Simulation summary

1. ZrVW2 (P4/mmm): optPBE-vdW lowest ω$_{opt}$(Γ) (< 0 if imaginary) 87.27 cm^-1
2. La$_6$Al$_3$Ga$_2$Ge (C2): PET-MAD-S 1.6 (machine-learned potential) (remark: doubtful: the cell is unstable against strain in DFT) bulk modulus K 51 GPa
3. Ca$_2$ZrSnN$_4$ (P2/m), at 4 GPa: GGA-PBEsol (remark: without LO-TO splitting) ω$_{max}$(Γ) 623 cm^-1
4. MgTiRhTl (F$\bar{4}$3m): optB88-vdW E$_f$ -0.15 eV per atom